Within r²SCAN, Rh3HfB(211) [Pm-3m] is found to have a surface energy of 2.41 J/m2.
CuLi3O3(201) [P42/mnm] was studied in r2SCAN+rVV10, where its surface energy equals 1.06 J/m2.